Cs2HgSnTe4 (I-42m) was studied in PBEsol, where its calculated widest band gap in the vicinity of the Fermi level equals 0.557 eV and its calculated electronic gap between occupied and empty levels equals 0.557 eV.
Within vdW-DF2, NaAsS2 (C2/c) (remark: doubtful: it includes the strain energy of another functional's geometry) is found to have a ΔHf of -0.7 eV/atom.
the Mg2SiO4(001) surface (Fddd) (8.1 Å film) was studied in r2SCAN, where its surface formation energy equals 1.3 J m⁻².
A neutral Sc vacancy (6-fold site) in Sc3Al3N2O6 (C2/m) (28-atom cell) was studied in r2SCAN, where its net magnetic moment of the simulation cell (spin only) equals 3 μ_B and its maximum spin magnetic moment on a single atom equals 0.678 μ_B.